Calculated properties

Cl_O–H_i in baddeleyite (ZrO2) (charge -1, spin 1/2, on the O site with 3 Zr at a mean 2.09 Å, about C1 symmetry, nucleus: Zr with 6 O at 2.04 to 2.38 Å, 1 H at 2.11 Å and 1 Cl at 2.73 Å, 3.56 Å from the atom with the most spin) was studied in PBEsol on HSE06 geometries (remark: hardly checked against measurements for such a metal; much of the isotropic part may be the PAW potential's error; the isotropic part is numerically unsure by about 3 MHz; the orbital term is left out, and may be large; the isotropic part lacks core polarization), where its isotropic ⁹¹Zr hyperfine coupling a equals 4.49 MHz.